Computed values

Formula	Space group	System	Theory	Remark	Result
reaction of HF with Si(GeH₃)(OSiH₃)₃ in water to give SiF(OSiH₃)₃ and GeH₄	-	pure water as a continuum only, non-dissociated solutes at 1 mol/L	DLPNO-CCSD(T)/CBS//B3LYP-D4 plus ωB97M-V/SMD solvation	checked against only a few measurements; the continuum hydrates HF too weakly	Gibbs energy of reaction at 25 °C -141.5 kJ/mol
gas-phase dissociative electron attachment e⁻ + GeMeF → GeF⁻ + CH3	-	-	r2SCAN-D4//ωB97X-D3(BJ)	not checked against measurements	thermochemical threshold energy at 0 K 1.48 eV
hydroxylated α-cristobalite SiO₂(101) with 4.9 single silanols per nm²	-	reaction O-H* + Ni(acac)2 → O-Ni(acac)* + Hacac (first ligand exchange), 1.63 nm² simulation cell	rev-vdW-DF2//r2SCAN+rVV10	r2SCAN+rVV10 missed its lab check on barriers; a spin crossing wasn't calculated; its electronic state is in doubt	activation barrier (from the adsorbed state) 1.17 eV; transition-state energy (relative to the separated reactants) -0.07 eV; reverse barrier (from the adsorbed products) 0.41 eV
gaseous GeMe3(OSiH3)	-	-	PBE0-D3(BJ)	-	dipole moment 2.19 D; HOMO energy -7.88 eV; calculated HOMO-LUMO gap 7.51 eV; zero-point energy 365.6 kJ/mol; standard entropy at 298 K 447 J/(mol K); harmonic wavenumber of the strongest infrared band 1013 cm-1
Hf_Co in CoAl(110) (Al/Co-terminated, site depth 2.1 Å)	-	-	r2SCAN+rVV10 on rescaled rev-vdW-DF2 geometries	the same calculation in rev-vdW-DF2 missed its lab check on pure metals; the slab may have a lower magnetic state	substitution energy (Hf taken from solid Hf, Co returned to ferromagnetic solid Co) 1.20 eV; segregation energy (from the like site 4.1 Å deep, negative if this site is favored) -1.72 eV
BP (boron monophosphide)	No. 216	(111) ISF	LDA on r2SCAN geometries	-	step in an electron's potential energy across the fault (going towards the cation face) -0.102 eV
Cu	Fm-3m	free-standing 0.62 nm thick (111) film, 3 atomic layers, with 9 O atoms/nm² adsorbed in an ordered layer on the top face, 300 K, current along [1-21]	PBEsol on rescaled r2SCAN geometries	not checked against measurements; functionals differ widely on its moments	ballistic conductance per width (Fermi level shifted by -0.2 eV) 5.24 G₀/nm; ballistic conductance per width (Fermi level shifted by -0.1 eV) 7.17 G₀/nm; ballistic conductance per width (Fermi level shifted by +0.1 eV) 6.06 G₀/nm; ballistic conductance per width (Fermi level shifted by +0.2 eV) 7.10 G₀/nm
Mo(110): cyclo[CCCHCH(O)CHCH]* → cyclo[CCCCHCH(O)CH]* + H*	-	-	RPBE//rev-vdW-DF2	-	activation barrier from the adsorbed reactant 1.49 eV
[Ti(C₉H₆NO)(OH)₃(H₂O)](aq)	-	octahedral, singlet, ligand bound by 1 phenolic O and 1 ring N; ligand, in any protonation state: 8-hydroxyquinolinate	B3LYP-D4/C-PCM with 12 explicit outer waters	-	mean bond length from Ti to the ligand's phenolic O 2.019 Å; mean bond length from Ti to the ligand's ring N 2.254 Å; mean bond length from Ti to hydroxide 1.854 Å; mean bond length from Ti to water 2.198 Å; number of hydrogen bonds donated to the outer waters 5; number of hydrogen bonds accepted from the outer waters 4
single-atom Nb on a suspended graphene sheet with a 4N-substituted divacancy rim	-	adatom at its binding site	r2SCAN+rVV10	-	Bader charge of Nb 1.68 e; shortest Nb-N distance 2.08 Å
the gas-phase ion-pair formation e⁻ + MoCp2Cl → MoCpCl⁺ + Cp⁻ + e⁻	-	-	B2GP-PLYP-D3(BJ)//ωB97X-D3(BJ)	not checked against measurements	thermochemical threshold energy at 0 K 8.60 eV
amorphous Al2O3 with 7.2 OH per nm², carrying the product of MoF6 → MoF5* + F* (with one of the surface's O pulled off it and onto the Mo in the product's settled form, so that the unit has no bond to the surface)	-	reaction MoOF5* + H2 → MoHF5(OH)*, 1.11 nm² cell, gas at 10 Pa	transition-state theory on rev-vdW-DF2//r2SCAN+rVV10	not checked against measurements; one patch of a glass that a learned potential made; the precursor's own reaction is doubtful; the product can fall back, so it assumes a further step that takes 1 s; the slab has a lower form; with estimated vibrations	log10 of the net rate per site in s⁻¹, ignoring competing reactions (150 °C) -27.8; log10 of the net rate per site in s⁻¹, ignoring competing reactions (250 °C) -24.7; log10 of the net rate per site in s⁻¹, ignoring competing reactions (350 °C) -22.6; log10 of the net rate per site in s⁻¹, ignoring competing reactions (450 °C) -21.1
amorphous In-Zn oxide (In:Zn = 1:2)	-	O atom (bonded to 1 In and 3 Zn; 2.53 Å from the defect) at interstitial H (charge -1; as H on metal; nearest metals Zn at 1.7 Å, Zn at 1.7 Å, Zn at 1.8 Å, Zn at 2.8 Å and In at 3.2 Å)	r2SCAN	not checked against measurements; a learned potential made the glass; it may ionize in a larger cell; usually not the lowest form at this charge; without the cell's charged background, about 0.2 eV higher per unit of positive charge; with the core hole its sign may differ	initial-state O 1s binding-energy shift (relative to its element's mean in the defect-free film) -0.13 eV; initial-state O 1s binding-energy shift (relative to the same atom without the defect) -0.22 eV
H at an interstitial site in amorphous Ga-Zn oxide (Ga:Zn = 1:1 at. ratio)	-	model 2 (162 atoms/cell)	r2SCAN + transition-state theory	a learned potential made the glass; not checked against measurements	ratio of the proton's diffusivity to the deuteron's (at 100 °C) 2.6; ratio of the proton's diffusivity to the deuteron's (at 200 °C) 1.8; ratio of the proton's diffusivity to the deuteron's (at 300 °C) 1.5; ratio of the proton's diffusivity to the deuteron's (at 400 °C) 1.4
cadmoselite (cadmium(II) selenide)	-	cadmium-site antimony (Sb_Cd)	HSE06	-	distance from the Sb atom to its nearest neighbour, Se (charge +2) 2.63 Å; displacement of the Sb atom from the lattice site (charge +2) 0.01 Å; distance from the Sb atom to its nearest neighbour, Se (charge +1) 2.72 Å; displacement of the Sb atom from the lattice site (charge +1) 0.04 Å
CF₂O* on Ir(211)	-	-	detailed balance with unit sticking on rev-vdW-DF2	this method missed its lab check on binding energies	log10 of the desorption rate constant in s⁻¹ (200 °C) 5.7; log10 of the desorption rate constant in s⁻¹ (300 °C) 7.6; log10 of the desorption rate constant in s⁻¹ (400 °C) 8.9
wurtzite gallium mononitride	No. 186	interstitial tungsten atom (Wᵢ), total magnetization (μB): 1 for q = +1, 0 for q = 0	HSE06	the same atoms are lower as another defect; such values missed their lab check	emission width at 0 K (hole capture at charge 0) 0.35 eV
HNEt2 adsorbed on bare Si(100), with buckled dimers (p(2×2))	-	coverage 0.85 per nm², intact	rev-vdW-DF2//r2SCAN+rVV10	the same calculation in r2SCAN+rVV10 missed its lab check	adsorption energy (negative if bound) -1.83 eV
C-doped GaAs (F-43m, 8.1×10²⁰ cm⁻³, 3.7% of As sites substituted)	-	neutral dopants in a periodic supercell, undoped r2SCAN lattice parameters, without SOC	HSE06 on r2SCAN geometries	not checked against measurements	energy of the conduction valley at L relative to the band edge (undoped host) 0.405 eV; change on doping in the energy of the conduction valley at L relative to the band edge 0.169 eV
beta-Si3N4	P63/m	P on Si's site next to a vacancy of N, charge 0, on the N site with 3 Si at 1.73 to 1.74 Å	r2SCAN	such values missed their lab check; the frozen core may make Si's shifts 10 to 20% too large	initial-state Si 2p binding-energy shift from the perfect crystal (one atom 4.4 Å from the defect's centre) -0.25 eV; initial-state Si 2p binding-energy shift from the perfect crystal (one atom 5.2 Å from the defect's centre) -0.27 eV
interstitial H atom in the vicinity of the a-SiO₂/a-InGaZnO₄ interface	-	depth of 3.5 Å in amorphous InGaZnO₄ from interface 1, 1 O neighbor(s) in charge state +1, 1 Ga neighbor(s) in charge state -1, EF = E_VBM of a-InGaZnO₄, referenced to molecular H₂	HISS	one site in one model; its depth differs with its charge; not checked against measurements	formation energy (charge -1) 4.61 eV
cyclo[CCH₂CH₂CHCHCH₂CH₂CH]* → cyclo[CCH₂CH₂CHCHCHCH₂CH]* + H* on Al-terminated θ-CuAl₂(001)	-	-	harmonic transition-state theory on RPBE//rev-vdW-DF2	-	log10 of the forward rate constant in s⁻¹ (200 °C) 0.2; log10 of the forward rate constant in s⁻¹ (300 °C) 2.4; log10 of the forward rate constant in s⁻¹ (400 °C) 3.9; log10 of the backward rate constant in s⁻¹ (300 °C, per site at unit coverages) 4.8
gas-phase reaction SiMe3(NEt2) + HF → SiMe3F + HNEt2	-	-	ωB97M-V//PBE0-D3(BJ)	not checked against measurements; the barrier from the reactants' complex may be much higher	activation enthalpy at 298 K (one step, from separated reactants) 10.9 kJ/mol; Gibbs energy of activation at 298 K and 1 bar (one step, from separated reactants) 58 kJ/mol; Gibbs energy of activation at 500 K and 1 bar (one step, from separated reactants) 90 kJ/mol; Gibbs energy of activation at 700 K and 1 bar (one step, from separated reactants) 123 kJ/mol
ZnO (P63mc) with F on 2.08% of the O sites (8.8×10²⁰ cm⁻³)	-	periodic array of neutral dopants, at the undoped r2SCAN lattice, no spin-orbit coupling	r2SCAN	the same calculation in HSE06 missed its lab check	calculated change in the band gap (undoped host with as many electrons in jellium) -0.018 eV; rise of the absorption edge (undoped host with as many electrons in jellium) 1.162 eV; optical effective mass (undoped host with as many electrons in jellium) 0.437 m_e; unscreened plasma energy (undoped host with as many electrons in jellium) 1.67 eV
the gas-phase dissociative electron attachment e⁻ + CHF2Br → CHFBr⁻ + F	-	-	CCSD(T)//ωB97X-D3(BJ)	not checked against measurements	thermochemical threshold energy at 0 K 3.63 eV
amorphous In-Ga-Zn-O (In:Ga:Zn = 2:1:1)	-	O atom (bonded to 3 In and 1 Zn; 3.14 Å from the defect) at interstitial H (charge +1; as a hydroxyl; nearest metals Zn at 2.4 Å, In at 2.6 Å, Zn at 2.6 Å, Ga at 2.7 Å and In at 2.8 Å)	r2SCAN	not checked against measurements; a learned potential made the glass; includes a lasting rearrangement of the glass; without the cell's charged background, about 0.2 eV higher per unit of positive charge; with the core hole its sign may differ	initial-state O 1s binding-energy shift (relative to its element's mean in the defect-free film) -0.15 eV; initial-state O 1s binding-energy shift (relative to the same atom without the defect) 0.01 eV
amorphous Ga-Zn oxide (Ga:Zn = 1:2)	-	O atom (neighbours Zn at 1.89 Å (which has 3 O), Zn at 2.00 Å (4 O), Zn at 2.05 Å (5 O), Zn at 2.08 Å (5 O); 2.73 Å from the defect) at an O vacancy (charge +1; the missing O was bonded to 1 Ga and 3 Zn; nearest metals Zn at 1.6 Å, Zn at 1.9 Å, Zn at 2.2 Å, Ga at 3.2 Å and Zn at 3.2 Å)	HSE06 on r2SCAN geometries	not checked against measurements; a learned potential made the glass; this form is never the stable one in HSE06	isotropic ¹⁷O hyperfine coupling -60.9 MHz; principal ¹⁷O hyperfine value (smallest in size) -47.4 MHz; principal ¹⁷O hyperfine value (middle in size) -47.7 MHz; principal ¹⁷O hyperfine value (largest in size) -87.4 MHz
loss of NH₂ from Sn(NH₂)₂ to give Sn(NH₂) in the gas phase	-	-	r2SCAN-D4//ωB97X-D3(BJ)	not checked against measurements	bond dissociation energy at 0 K 3.08 eV
combined attack of HF and H₃O⁺ on a Ge(OH)₃-OGeH₃ cluster representing GeO₂ with Ge–O bond rupture in aqueous medium	-	3 extra explicit H2O, [preassociated etchant] = 1 M, associative mechanism	ωB97M-V/C-PCM//B3LYP-D4	this method missed its lab check	Gibbs energy barrier at 25 °C (largest rise from the reactants or any minimum reached first) 43.7 kJ/mol; log10 of the Eyring rate per bond in s⁻¹ (25 °C, 1 mol/L of preassociated etchant) 5.1
bare Si0.5Ge0.5(100), with buckled dimers (p(2×2)) versus amorphous Al2O3 with 7.2 OH per nm²	-	initial uptake of SiH2Cl2 with no inhibitor, gas-phase precursor at a pressure of 10 Pa	transition-state theory on HSE06-D3(BJ)//r2SCAN+rVV10 (no better than guessing on published processes)	r2SCAN+rVV10 missed its lab check on sticking probabilities; first steps on ideal surfaces, not a film's selectivity; one patch of a glass that a learned potential made; the limits are for a further step that takes 1 s or no time; the slab has a lower form; this approach missed its lab check on selectivity; uptake on Al2O3 may be too high; uptake on bare SiGe may be too low	lower limit of log10 of the uptake rate on bare SiGe over that on Al2O3 (500 °C) -3.6; lower limit of log10 of the uptake rate on bare SiGe over that on Al2O3 (600 °C) -4.8; upper limit of log10 of the uptake rate on bare SiGe over that on Al2O3 (500 °C) -1.6; upper limit of log10 of the uptake rate on bare SiGe over that on Al2O3 (600 °C) -1.7
CoSi (cobalt monosilicide)	No. 198	(201) face, outer planes as cut: Co/Si/Si/Si at depths of 0.0/0.2/0.4/0.8 Å	rev-vdW-DF2	not checked against measurements	surface energy (at mid-range chemical potentials) 2.5 J/m2; surface energy (Si-poor limit) 2.7 J/m2; surface energy (Si-rich limit) 2.4 J/m2
second transition state in the aqueous cleavage of the Ge-O bond of Ge(GeH3)3-OH (a cluster model of germanium) by H2O2 (keeping its O-O bond)	-	3 further explicit waters, etchant at 1 mol/L, associative path; at this point: Ge-O breaks and 2 H transfers	B3LYP-D4/C-PCM	-	Ge-O distance (bond to the leaving group) 2.048 Å; magnitude of the imaginary frequency 172 cm-1